According to RPBE-D3//r2SCAN+rVV10, thiophene adsorbed on bare monoclinic WO3(001) (intact molecule, surface coverage 0.92 nm^-2) (remark: not checked against measurements) has a binding energy to the surface (negative if bound) of -0.65 eV. At the rev-vdW-DF2 level, Si in place of one Rh atom 3.3 Å below the Si-terminated MnP-type RhSi(011) surface (cell edges b₀ < a₀ < c₀) (remark: a whole plane shifted sideways, so it may depend on the slab's size) shows a Si height above the topmost atoms of the clean surface of -3.17 Å, an off-centre displacement of the silicon atom of 0.23 Å, a shortest distance from the Si atom to another Si atom of 2.48 Å, a minimum Si–Rh interatomic distance of 2.54 Å, a net Bader charge of Si of 0.28 e and a maximum host-atom displacement Δr$_{max}$ of 0.40 Å. At the HISS level, interstitial H next to interstitial H in monoclinic HfO2 in P21/c (net spin 0 μB at charge 0 and 1 μB at charge -1) (remark: one charge is never the lowest (negative U); one vibration describes it poorly; from an extrapolated curve; such values missed their lab check) shows a Huang–Rhys factor S for relaxation in charge state -1 from the geometry of charge state 0 of 19. According to r²SCAN, a Mg substitutional on Y in Al$_3$YN$_4$ in Cm (alloy with ordered site occupancies) has a Bader charge on Mg for defect charge state q = +1 of 1.67 e, a Bader charge on Mg for defect charge state q = 0 of 1.68 e and a Bader charge on Mg for defect charge state q = -1 of 1.69 e. According to r2SCAN on r2SCAN+rVV10 geometries, a C atom (in C3H6O; bonded to O and 2 C, and to O of the surface) of reacted acetone (inserted into a surface Si-O bond) on amorphous SiO$_2$ with 4.1 OH groups/nm² (at a coverage of 0.69/nm²) (remark: one small patch, and a learned potential made the glass; the surface is metastable, as it has a lower form; other products may be lower) has a net Bader charge of the carbon atom in the ground state of 1.02 e, a QTAIM charge of C in the presence of the core hole, including the hole's charge of -0.05 e and a number of electrons gained by the adsorbate on core-hole formation from Bader analysis, which overestimates the charge transfer of 0.63. According to r2SCAN-D4//ωB97X-D3(BJ), the gas-phase dissociative electron attachment e⁻ + GaMe2(SMe) → GaMe(SMe)⁻ + CH3 (remark: not checked against measurements) has a reaction threshold energy from thermochemistry at 0 K of 1.42 eV. At the GGA-PBEsol level, HfO$_2$ (polar orthorhombic Pca2₁) doped with Ca on 3.12% of the cation sublattice and charge-balanced by vacancies on 1.56% of O sites (coherently strained (001) film, +1% biaxial, disorder represented by one Hf$_{31}$CaO$_{63}$ quasirandom cell, single ferroelectric domain, 1-axis long, 3-axis parallel to the fluorite-referenced polarization) (remark: not checked against measurements) shows a piezoelectric stress coefficient e$_{33}$ of -1.52 C m⁻², a piezoelectric stress coefficient e$_{31}$ of -1.87 C m⁻², a piezoelectric stress coefficient e$_{32}$ of -1.49 C m⁻², a piezoelectric stress coefficient e$_{15}$ of -0.35 C m⁻² and a piezoelectric stress coefficient e$_{24}$ of 0.54 C m⁻². At the r2SCAN+rVV10 level, one Li atom on free-standing monolayer h-BN with a 21.8° tilt boundary of pentagons and heptagons, with B-B bonds (where it lands from below) shows a net Bader charge of Li of 0.90 e, a Hirshfeld atomic spin moment, Li of 0.07 Bohr magnetons, a net spin moment of 1 Bohr magnetons, a shortest Li-B distance of 2.18 Å and a shortest Li-N distance of 2.20 Å. According to r²SCAN, an O atom (bonded to 1 Ga and 2 Zn; 3.64 Å from the defect) at interstitial H (charge +1; as a hydroxyl; nearest metals In at 2.5 Å, Ga at 2.5 Å, Zn at 2.5 Å, In at 2.5 Å and In at 3.0 Å) in a-InGaZnO$_4$ (remark: not checked against measurements; a learned potential made the glass; without the cell's charged background, about 0.2 eV higher per unit of positive charge; with the core hole its sign may differ) has an initial-state O 1s binding energy relative to the average for oxygen in the defect-free film of 0.48 eV and an initial-state O 1s core-level shift (CLS) from the same atom's binding energy in the pristine structure of 0.12 eV. According to HSE, a B substitutional on Zn in zincblende zinc selenide in F$\bar{4}$3m (chemical potentials referenced to the elemental phases) (remark: not checked against measurements) has a midgap formation energy of 2.52 eV, a most stable charge state with the Fermi level at midgap of 1 e and an E$_f$(q = +1, E$_F$ = E$_{VBM}$) of 1.31 eV. At the r2SCAN+rVV10 level, a freestanding anatase (I41/amd) TiO$_2$ (112) slab with 6 cation layers (2 H$_2$O adsorbed on each surface per 29 Å² cell) (remark: not checked against measurements; sensitive to the arrangement of H; the k-mesh can miss a band edge) shows an E$_{ea}$ relative to the bulk conduction-band edge (mean of both sides) of 4.04 eV. According to HISS, W substituting for Ga together with added F near the amorphous SiO$_2$/amorphous InGaZnO$_4$ interface (structural model 2) (in the amorphous InGaZnO$_4$, 4.0 Å away from interface 1) (remark: one site in one model; includes a wider rearrangement of the stack; an unsure charge correction; not checked against measurements) has a passivation reaction energy referenced to F$_2$ molecules, with the Fermi level at mid-gap of amorphous InGaZnO$_4$ (negative = exothermic) of -2.51 eV and a ΔE of the reaction defect + HF → passivated defect + 1/2 H$_2$ at E$_F$ = midgap of amorphous InGaZnO$_4$ (ΔE < 0 exothermic) of 0.53 eV. At the ωB97M(2)//PBE0-D3(BJ) level, the gas-phase reaction [Al(nPr)3]2 → 2 Al(nPr)3 shows a dissociation enthalpy (T = 298 K) of 78.3 kJ/mol. At the RPBE level, the Ti vacancy on Al/Ti-terminated Cmmm Al2Ti(010) (ideally cleaved at the most stable terminating plane, a shorter than b) (remark: the same calculation in r2SCAN missed its lab check on pure metals' adatoms; uses lower magnetic states in which it wasn't relaxed) shows a migration energy along [100] of 2.50 eV, an activation energy Q for [100] diffusion, formation plus migration, at exact stoichiometry and 300 °C of 2.80 eV, a migration barrier perpendicular to [100] of 2.47 eV and a diffusion activation energy normal to [100], including the defect formation energy, for the stoichiometric crystal at 300 °C of 2.78 eV. At the LAK on r2SCAN geometries level, an O atom (bonded to 3 Ga; 2.82 Å from the defect) at an O vacancy (charge 0; the missing O was bonded to 4 Ga; nearest metals Ga at 1.4 Å, Ga at 2.0 Å, Ga at 2.1 Å, Ga at 2.2 Å and Ga at 3.4 Å) in amorphous Ga2O3 (remark: such values missed their lab check; a learned potential made the glass; the sign means little, as η is near 1) shows a ¹⁷O QCC (C_Q) of 4.12 MHz. At the r2SCAN+rVV10 level, one Y atom on free-standing monolayer 1T-PtSe2 with one Pt vacancy (remark: not checked against measurements; may not be converged; the atom pulls one of the sheet's from its place; a trap on the path costs more to leave; leaving the opening costs more) shows a permeation barrier through the sheet from the upper side, relative to the adsorption site where the atom lands of 3.96 eV and a through-layer migration barrier for an atom landing on the lower face, relative to its landing site of 1.32 eV. According to RPBE ΔSCF on r2SCAN+rVV10 geometries, a C atom (bonded to H, 2 C and La; C-C 1.41 Å, C-La 2.83 Å; one of 6 alike) of gaseous tris(isopropylcyclopentadienyl)lanthanum (La(iPrCp)3) (isolated molecule) (remark: its lab check passed, but lacked some of these elements) has a C 1s XPS binding energy on the vacuum scale with single-line experimental calibration of 289.19 eV and a ΔE$_B$(C 1s) relative to C bound to 4 H in CH$_4$(g) of -1.65 eV. According to r2SCAN-D4//ωB97X-D3(BJ), the gas-phase reaction Ru(EtCp)2 + Si(OH)(NH2)3 → Ru(OSi(NH2)3)(EtCp) + EtCpH (second reactant: a molecular model of a silanol on nitride; surface modeled: silicon nitride; EtCpH: 1-ethylcyclopentadiene) (remark: not checked against measurements; the new group bends back onto the metal, which a surface may not allow) has a ΔH$_r$(T = 298 K) of 188.6 kJ/mol. At the B3LYP-D4/C-PCM level, the second transition state in the aqueous cleavage of the Si-O bond of Si(OH)3-OZr(OH)3 (a cluster model of a silicate of Zr) by water (3 further explicit waters, in pure water, associative path; at this point: Si-O breaks) shows a Si-O bond distance (bond to the leaving group) of 2.257 Å and an imaginary frequency magnitude of 184 cm^-1. According to r2SCAN+rVV10, bis(ethylbenzene)molybdenum adsorbed on a full inhibitor layer of butylphosphonic acid (bound by BuPO3H2 → PC4H10O3* + ½ H2; 5.6 per nm²) on bare TiN(100) slab (in-plane cell area 1.78 nm²) (remark: not checked against measurements) has a molecular adsorption energy, E(surface + molecule) − E(surface) − E(molecule) of -0.51 eV. According to ωB97M-V/SMD//B3LYP-D4, the aqueous cleavage of the Si-Si bond of Si(SiH3)F2-SiH3 (a cluster model of silicon) by HF (4 further explicit waters, etchant at 1 mol/L, associative path) (remark: this method missed its lab check) has a Gibbs free energy of association of the separated reactants into the reactant complex at 25 °C of 22.9 kJ/mol, a relative Gibbs energy of TS1 (Si-F bond forming and H transfer, 25 °C, separated reactants taken as zero) of 24.6 kJ/mol, a Gibbs free energy of the intermediate (adduct) relative to the separated reactants at 25 °C of 12.3 kJ/mol, a free energy of the second transition state (Si–Si bond breaking, 2 hydrogen transfers) with respect to the isolated reactants at 25 °C of 64.0 kJ/mol and a relative free energy of the product complex (PC) at 25 °C, with the sum of the isolated reactants set to zero of -104.9 kJ/mol. According to harmonic transition-state theory on optB88-vdW//rev-vdW-DF2, WCl$_3$(a) → WCl$_2$(a) + Cl(a) on the Si-terminated (112) face of the tetragonal polymorph of WSi$_2$ (remark: the same calculation in rev-vdW-DF2 missed its lab check on barriers) has a log10(k$_1$/s⁻¹), forward step, T = 200 °C of 12.4, a log10(k$_1$/s⁻¹), forward step, T = 300 °C of 12.4, a log10(k$_1$/s⁻¹), forward step, T = 400 °C of 12.4 and a log10 k$_b$ (s⁻¹ per site, unit coverages) at 300 °C of 8.5. At the HSE level, a substitutional Zn impurity neighboring a substitutional Zn impurity in diamond cubic silicon (charge 0, spin 1, about D3d symmetry, nucleus: Si with 4 Si at 2.36 Å, 2.36 Å from the atom with the most spin, mean of 6 alike) (remark: the ground state is unsure; probably depends on the cell's size) shows a ∫(ρ↑ − ρ↓) dV over the atom's Voronoi cell of 0.010 electrons, an integrated p spin density inside the atomic PAW sphere of 0.003 electrons and a N$_d$↑ − N$_d$↓ in the atom's PAW sphere of 0.001 electrons. According to r²SCAN, a Zn atom (bonded to 4 O; 3.65 Å from the defect) (the higher in coupling of 2 such) at an O vacancy holding two H (charge +2; as one H on metal and a hydroxyl; the missing O was bonded to 2 Ga and 2 Zn; nearest metals Ga at 1.8 Å, Zn at 2.6 Å, Zn at 2.9 Å, Ga at 3.0 Å and Zn at 3.1 Å) in gallium zinc oxide (amorphous, 1 Ga per 1 Zn) (remark: such values missed their lab check; a learned potential made the glass) has a ⁶⁷Zn NMR quadrupolar coupling parameter C_Q of -10.6 MHz and a quadrupolar asymmetry of 0.41.